Computed values

With vdW-DF-cx, we obtain for the YSc2N3(100) surface (P4/nmm) (9.8 Å film) a CBM depth below vacuum of 2.72 eV.